With HSE06 on r2SCAN+rVV10 geometries, we obtain for an unsupported 6-cation-layer (001) slab cleaved from ferroelectric o-Hf₀.₅Zr₀.₅O₂ (Pca21) (polar axis c, Hf and Zr in alternate planes, with 1 × (3 O replaced by 2 N) on each face per 26 Å² cell, faces named by its polarization as cut) (remark: not checked against measurements) an energy of the crystal that it was cut from relative to the bulk monoclinic (P21/c) phase of 67.1 meV per cation.

With LDA on r2SCAN+rVV10 geometries, we obtain for a vacuum-separated HfO₂ (111) slab containing 4 cation planes and constructed from the nonpolar orthorhombic structure (space group Pbcn) (indices based on a 4.9 × 5.7 × 5.2 Å unit cell, bare surfaces) (remark: not checked against measurements) an energy of the crystal that it was cut from relative to the bulk monoclinic (P21/c) phase of 184.9 meV per cation.

With PBEsol on r2SCAN+rVV10 geometries, we obtain for a free-standing (001) film of 4 cation layers cut from polar orthorhombic (Pca21) ZrO2 (polar axis c, in-plane lattice relaxed, with areas as cut, bare, faces named by its polarization as cut) (remark: not checked against measurements) an energy of the crystal that it was cut from relative to the bulk monoclinic (P21/c) phase of 52.3 meV per cation.